With RPA@r2SCAN, we obtain for lithium metaarsenite (space group P4/nmm) a formation energy from the elements of -1.43 eV/atom.

Calculations on In2Mg3Pd4 (space group P-3m1) with vdW-DF-cx (remark: doubtful: it includes the strain energy of another functional's geometry) yield a formation energy from the elements of -0.59 eV/atom.

Calculations on C6Cs2LiN6Ru (space group Fm-3m) with AM05 (remark: doubtful: it includes the strain energy of another functional's geometry) yield a formation energy from the elements of -0.11 eV/atom.

Calculations on AsCoNi (space group P-62m) with RPA@r2SCAN yield a formation energy from the elements of -0.14 eV/atom.